DFT results

F-terminated Si(100)-(2×1) (one F per dimer atom), etch step (*Si)CF3 + HF(g) → *SiF + CHF3(g) (HF breaking the last C-Si back bond; once the site has reacted with 2 F2; C in place of the reacting Si atom), 1.18 nm² cell / HSE06-D3(BJ)//r²SCAN+rVV10 with a CCSD(T) cluster correction (remark: not checked against measurements) / energy of adsorption before reaction (negative = favourable) -0.24 eV
the aqueous cleavage of the Ge-O bond of Ge(OH)3-OGeH3 (a cluster model of GeO2) by HF, 3 further explicit waters, etchant at 1 mol/L, associative path / r²SCAN-D4/SMD//B3LYP-D4 (remark: this method missed its lab check) / overall free-energy barrier ΔG‡ (25 °C, largest climb from the reactants or any earlier minimum) 33.1 kJ/mol / log10 of the per-bond transition state theory rate in s⁻¹ at 25 °C in 1 M etchant 7.0
vapor-phase conversion of Ni(CO)3 into NiHI(CO)3 via HI oxidative addition / r²SCAN-D4//ωB97X-D3(BJ) (remark: the same calculation in ωB97M-V missed its lab check on activation energies; one step's saddle wasn't found in DFT) / 298 K enthalpy of the transition structure for elementary step 2 of 2 on the singlet PES relative to infinitely separated reactants 7.6 kJ/mol
hafnium(IV) oxide in Pca2_1, #29, strontium substituting for hafnium (Sr_Hf) / HSE06 (remark: the host's gap may be too narrow) / E(+2/-1) - E_VBM 0.85 eV / E_CBM - E(+2/-1) 5.22 eV / E(-1/-2) - E_VBM 1.06 eV / E_CBM - E(-1/-2) 5.02 eV